crystal; system; method; remark; result
a-Al2O3 with an OH site density of 7.2 sites/nm²; reaction O-H* + Ru(EtCp)2 → O-Ru(EtCp)* + EtCpH (Ru(EtCp)2 = bis(ethylcyclopentadienyl)ruthenium), 1.11 nm² cell, gas at 10 Pa; transition-state theory on ωB97M-V//r²SCAN+rVV10; "not checked against measurements; one patch of a glass that a learned potential made; the slab has a lower form"; "Ea for desorption of the gaseous product (Arrhenius, 250 °C) 0.79 eV; log10(k_des/s⁻¹) of the gaseous product at 250 °C 12.6"
AlN(0001), with NH2 on three in four of the top Al atoms and NH3 on the rest, carrying the product of N-H* + Ru(EtCp)2 → N-Ru(EtCp)* + EtCpH; reaction Ru(EtCp)* + H2 → RuH* + EtCpH, 1.00 nm² cell, gas at 10 Pa; transition-state theory on optB88-vdW//r²SCAN+rVV10; "not checked against measurements; a structure isn't fully relaxed; the polar slab has an unscreened field; the precursor's own reaction is doubtful; the reference surface relaxed to a lower form"; "Ea for desorption of the gaseous product (Arrhenius, 250 °C) 2.44 eV; log10(k_des/s⁻¹) of the gaseous product at 250 °C -4.6"
amorphous SiO2 with 4.1 OH per nm²; "reaction C6H15OSi* + H* → C6H16OSi at a full inhibitor layer of butyl(dimethylamino)dimethylsilane (bound by SiMe2(nBu)(NMe2) + H* → SiC6H15* + C2H7N; 2.1 per nm²), 1.45 nm² cell"; transition-state theory on optB88-vdW//r²SCAN+rVV10; "r2SCAN+rVV10 missed its lab check on layers' densities and losses; one patch of a glass that a learned potential made; the slab has a lower form; with estimated vibrations"; "Ea for desorption of the gaseous product (Arrhenius, 250 °C) 1.21 eV; log10(k_des/s⁻¹) of the gaseous product at 250 °C 6.3"
Cl-terminated Si(100)-(2×1), one Cl per surface dimer atom; reaction Mo(CO)6 → Mo(CO)5* + CO, 1.18 nm² cell, gas at 10 Pa; transition-state theory on r²SCAN+rVV10; not checked against measurements; "Ea for desorption of the gaseous product (Arrhenius, 250 °C) 0.04 eV; log10 of the prefactor of desorption of the gaseous product in s⁻¹ at 250 °C 13.4; log10(k_des/s⁻¹) of the gaseous product at 250 °C 13.0"